Simulation summary

Crystal, Symmetry, System, Method, Remark, Result
MgSO4·H2O, No. 15, H vacancy, r2SCAN with HSE06 band edges, -, (+/0) thermodynamic transition level above the valence band edge 0.65 eV; (+/0) thermodynamic transition level below the conduction band edge 7.02 eV
AgScSe2(10-12) [P-3m1]/Ba2PCl(0001) [R-3m] junction, -, -, r2SCAN+rVV10, -, work of separation 0.45 J/m^2
Ba5Nb2O10, No. 36, electron carriers, HSE06 with spin–orbit coupling, -, Seebeck coefficient at 300 K and a carrier concentration of 1e+18 cm⁻³ -498 μV/K; Seebeck coefficient at 300 K and a carrier concentration of 1e+19 cm⁻³ -303 μV/K; Seebeck coefficient at 300 K and a carrier concentration of 1e+20 cm⁻³ -131 μV/K; Seebeck coefficient at 300 K and a carrier concentration of 1e+21 cm⁻³ -42 μV/K
Ti3Pd3Pt2, No. 47, -, r2SCAN with spin–orbit coupling, -, magneto-crystalline anisotropy energy density K_MCA 0.33 MJ/m³; E_MCA 0.084 meV per magnetic atom
TlCuHfSe3, No. 63, -, HSE06 with spin–orbit coupling, -, Seebeck coefficient S of the undoped material at 900 K 1 μV/K
Tl2PtCl6, Fm-3m, holes, HSE06 with spin–orbit coupling, -, Seebeck coefficient at 300 K and a carrier concentration of 1e+18 cm⁻³ 745 μV/K; Seebeck coefficient at 300 K and a carrier concentration of 1e+19 cm⁻³ 547 μV/K; Seebeck coefficient at 300 K and a carrier concentration of 1e+20 cm⁻³ 349 μV/K; Seebeck coefficient at 300 K and a carrier concentration of 1e+21 cm⁻³ 155 μV/K
Y8Sn5Bi, No. 82, -, DFT (r2SCAN), -, TC 30 K; mean-field estimate of the ordering temperature 33 K; θCW 32 K; magnon bandwidth W 196 meV
Ca2Ir3AuGe4, No. 115, -, DFT (r2SCAN), -, magnitude of CQ(Au) 200 MHz; highest ν_NQR(Au) 99.8 MHz
ZnIn4P4S, R3m, -, r2SCAN+rVV10 and r2SCAN, -, hole polaron effective mass 0.76 m_0
Rb2K2OI2, No. 139, "substitutional Ba impurity at the K site, at the allowed chemical potentials that minimize its formation energy", r2SCAN+rVV10 with HSE06 band edges, further charges may be stable, formation energy in the +1 charge state with the Fermi level at the valence band maximum -0.85 eV; formation energy in the 0 charge state with the Fermi level at the valence band maximum 1.45 eV
W2MoTe6, No. 187, -, r2SCAN with spin–orbit coupling, -, VB spin splitting 550 meV
La3Mg3Ir2Pt, No. 189, -, DFT (r2SCAN), -, iridium electric field gradient (Vzz) 16.4 ×10²¹ V/m²; ηQ(Ir) 0.00; magnitude of CQ(Ir) 324 MHz; highest ν_NQR(Ir) 162 MHz
Cu2AuZn, No. 25, -, DFT (r2SCAN), -, gold electric field gradient (Vzz) 11.6 ×10²¹ V/m²; ηQ(Au) 0.51; magnitude of CQ(Au) 154 MHz; highest ν_NQR(Au) 80.2 MHz
ordered Ge0.25Si0.75O2, No. 154, "substitutional Al impurity at the Ge site, at the allowed chemical potentials that minimize its formation energy", r2SCAN with HSE06 band edges, further charges may be stable, defect formation energy at mid-gap 0.56 eV
CaIrGe2, Cmcm, 193Ir Mössbauer spectrum, DFT (r2SCAN), -, quadrupole splitting ΔEQ of Ir -1.70 mm/s; iridium electric field gradient (Vzz) -10.5 ×10²¹ V/m²; ηQ(Ir) 0.52
R3m Sb2TeSe2(0001) on Pnma SnSe(100), -, -, r2SCAN+rVV10, -, dipole potential step across the interface -0.04 eV
InIrSe3, No. 12, iridium-193 Mössbauer spectra, r2SCAN+rVV10, -, quadrupole splitting ΔEQ of Ir -1.97 mm/s; iridium electric field gradient (Vzz) -11.9 ×10²¹ V/m²; ηQ(Ir) 0.67
1L-WS2/1L-BiTeBr, -, -, r2SCAN+rVV10, -, interlayer dipole step -0.001 eV
Ba2OsN4, No. 11, -, DFT (r2SCAN), -, osmium electric field gradient (Vzz) 4.22 ×10²¹ V/m²; ηQ(Os) 0.87; magnitude of CQ(Os) 87.7 MHz; highest ν_NQR(Os) 49.0 MHz
MgZrNi2Bi2, No. 122, -, GW (G0W0 from HSE06), -, calculated energy band gap 0.4 eV
P2S7, No. 2, -, r2SCAN with spin–orbit coupling, -, "intrinsic electrical conductivity in the most conductive direction divided by the relaxation time at 900 K 3.6e-05 ×10¹⁸ per Ω m s; undoped σ/τ along the second-best conducting axis at 900 K 3.2e-05 ×10¹⁸ per Ω m s; electrical conductivity divided by relaxation time (undoped, third-best conducting axis, 900 K) 4.3e-06 ×10¹⁸ per Ω m s"
amorphous La18.18Si18.18O63.64, -, "Pt interstitial, site average, EF = Ev, relative to fcc Pt metal", DFT (r2SCAN), the same calculation in HSE06 failed its lab check; a learned potential made the glass, defect formation enthalpy in charge state +4 -1.71 eV
Ca2IrSi, No. 38, -, DFT (r2SCAN), -, iridium electric field gradient (Vzz) -18.2 ×10²¹ V/m²; ηQ(Ir) 0.07; magnitude of CQ(Ir) 360 MHz; highest ν_NQR(Ir) 180 MHz
Ca2IrAuN, No. 123, -, DFT (r2SCAN), -, iridium electric field gradient (Vzz) -55.5 ×10²¹ V/m²; ηQ(Ir) 0.00